{"compound": "Sr2Ir2InSn3", "space_group": "Cm", "method": "r2SCAN", "first-neighbor distance r(Ir–Sn) [Å]": 2.72, "first-neighbor distance r(Ir–In) [Å]": 2.78, "first-neighbor distance r(Sr–Ir) [Å]": 3.17}
{"compound": "TlLa(SO3)2", "space_group": "C2/c", "method": "r2SCAN", "Tl 6s orbital occupancy per atom": 1.9, "VBM-referenced center of mass of the occupied Tl 6s partial DOS [eV]": -3.32, "Tl 6p orbital occupancy per atom": 0.6, "VBM-referenced center of mass of the occupied Tl 6p partial DOS [eV]": -2.61, "La 5d orbital occupancy per atom": 1.1, "VBM-referenced center of mass of the occupied La 5d partial DOS [eV]": -4.44}
{"compound": "CoNi₂PtN", "space_group": "#123", "method": "r2SCAN", "remark": "metallic, and in good metals electrons carry most of the heat", "Pugh ratio (K/G)": 2.63, "longitudinal elastic wave velocity (vl) [km s⁻¹]": 5.49, "shear-wave speed cs [km s⁻¹]": 2.76, "average sound speed v_avg [km s⁻¹]": 3.10, "ΘD [K]": 417, "minimum lattice thermal conductivity κ_min [W/(m K)]": 1.3}
{"compound": "Pu(SO₄)₂", "space_group": "#146", "method": "r2SCAN+U", "valence band edge splitting ΔEv between spin channels [eV]": 0.20, "E_CBM(opposite spin) − E_CBM [eV]": 1.00}